Calculated properties

| Compound | Space group | Method | Remark | Result |
|---|---|---|---|---|
| V2Mo2O11 | R-3m | r2SCAN and r2SCAN+rVV10 | has imaginary modes | electronic part of the relative permittivity (ε_el) 7.39; optical refractive index 2.72; refractive index anisotropy (Δn) 0.382; sub-bandgap reflectance 0.214; clamped-ion polarisability 33.4 Å³ per formula unit; largest ω_LO among the polar modes 1035 cm-1 |
| SrBiF5 | C2/c | HSE06 | - | electronic part of the relative permittivity (ε_el) 2.73; optical refractive index 1.65; refractive index anisotropy (Δn) 0.022; sub-bandgap reflectance 0.060; clamped-ion polarisability 8.81 Å³ per formula unit |